Calculated properties

AcO<sub>6</sub>RhRu [P312] by r2SCAN meta-GGA -> θ<sub>CW</sub> 4.3 K, bandwidth of the spin-wave dispersion 141 meV, magnon stiffness 172 meV Å², exchange stiffness constant A<sub>ex</sub> 1.1 pJ/m
chalcopyrite P<sub>2</sub>SnZn by MS2 -> E<sub>f</sub> -0.17 eV atom⁻¹ [experiment: formation enthalpy = -86.6 kJ/mol]
B<sub>2</sub>FeNb<sub>2</sub>Ru<sub>5</sub> [P4/mbm] by r2SCAN+SOC -> anisotropy constant K 0.22 MJ/m³, magnetic anisotropy ΔE 0.18 meV per magnetic atom
B<sub>2</sub>Hf<sub>2</sub>Ir [P4/mbm], 193Ir Mössbauer spectrum by r2SCAN meta-GGA -> Ir Mössbauer ΔE<sub>Q</sub> 1.35 mm/s, main component V<sub>zz</sub> of the EFG tensor at Ir 8.76 ×10²¹ V/m², electric field gradient asymmetry η at the iridium nucleus 0.00
LiPmSmZn [P4mm] by r2SCAN meta-GGA -> E<sub>f</sub> -0.14 eV atom⁻¹
rhombohedral FOY [R-3m], interstitial W atom (W<sub>i</sub>), at the allowed chemical potentials that minimize its formation energy by r2SCAN with HSE06 band edges (remark: further charges may be stable) -> energy of formation for net charge 0 with the electron chemical potential at the VBM 8.66 eV
BL Mg<sub>3</sub>Si<sub>2</sub>O<sub>5</sub>(OH)<sub>4</sub> by r2SCAN+rVV10 -> work of adhesion (W<sub>ad</sub>) 0.221 J/m², shear stiffness per unit area 7.0 GPa/nm
AuBa<sub>2</sub>Ge<sub>3</sub>Zn<sub>4</sub> [P-4m2], 197Au Mössbauer spectrum by r2SCAN meta-GGA -> Au Mössbauer ΔE<sub>Q</sub> 2.98 mm/s, main component V<sub>zz</sub> of the EFG tensor at Au 28.1 ×10²¹ V/m², electric field gradient asymmetry η at the gold nucleus 0.00
AsAuSe [Pca2<sub>1</sub>], 197Au Mössbauer spectrum by r2SCAN+rVV10 -> Au Mössbauer ΔE<sub>Q</sub> 2.59 mm/s, main component V<sub>zz</sub> of the EFG tensor at Au 24.3 ×10²¹ V/m², electric field gradient asymmetry η at the gold nucleus 0.21
Mn<sub>3</sub>C (trimanganese carbide) [Cmcm] by r2SCAN meta-GGA -> θ<sub>CW</sub> -173 K
CoPt<sub>2</sub>Sc<sub>4</sub>Zn [R-3m] by r2SCAN+SOC -> orbital moment of Co with magnetisation in the [0.50 1 −0.15] direction 0.053 μB, orbital moment of Pt with magnetisation in the [0.50 1 −0.15] direction 0.016 μB, orbital moment of Co with magnetisation in the [0.50 1 0.21] direction 0.056 μB, orbital moment of Pt with magnetisation in the [0.50 1 0.21] direction 0.001 μB
As<sub>2</sub>Se<sub>2</sub>Te [C2/m] by r2SCAN+SOC (remark: The undoped crystal's own electrons and holes change the coefficient by 10 μV/K or more up to 10¹⁸ per cm³ at 600 K and up to 10¹⁹ at 900 K, and the second set's often at heavier doping and lower temperature too. Those values, of which some even have their sign reversed, hang on the gap, and on giving electrons and holes the same relaxation time. r2SCAN usually makes a gap too narrow. HSE06 gives these bands a gap of 0.91 eV) -> S (undoped, highest-σ direction, 300 K) -922 μV K⁻¹, thermoelectric power of the undoped crystal along its least conducting principal axis at 300 K 970 μV K⁻¹
GeSeSn<sub>4</sub>Te<sub>4</sub> [R3m] by HSE06+SOC -> a-axis Seebeck coefficient α<sub>a</sub> (undoped, T = 600 K) 15 μV K⁻¹, a-axis Seebeck coefficient α<sub>a</sub> (undoped, T = 900 K) 4 μV K⁻¹, S<sub>c</sub> (undoped, 300 K) -332 μV K⁻¹, S<sub>c</sub> (undoped, 600 K) -262 μV K⁻¹, S<sub>c</sub> (undoped, 900 K) -168 μV K⁻¹
Ga<sub>3</sub>Ir<sub>2</sub>Sr<sub>2</sub> [C2/m], 193Ir Mössbauer spectrum by r2SCAN meta-GGA -> Ir Mössbauer ΔE<sub>Q</sub> -4.57 mm/s, main component V<sub>zz</sub> of the EFG tensor at Ir -27.5 ×10²¹ V/m², electric field gradient asymmetry η at the iridium nucleus 0.69
amorphous Al0.9Si0.1O0.34N0.8 on 4H-SiC by r2SCAN with hybrid band edges (remark: a learned potential made the glass; this method failed a lab check: barrier for electrons) -> conduction-edge offset (barrier for electrons) 0.558 eV
P<sub>3</sub>Rb<sub>2</sub> [Fmmm], electrons by HSE06+SOC -> 300 K Seebeck coefficient when doped to 1e+18 carriers per cubic centimeter -452 μV K⁻¹, 300 K Seebeck coefficient when doped to 1e+19 carriers per cubic centimeter -261 μV K⁻¹, 300 K Seebeck coefficient when doped to 1e+20 carriers per cubic centimeter -121 μV K⁻¹, 300 K Seebeck coefficient when doped to 1e+21 carriers per cubic centimeter -50 μV K⁻¹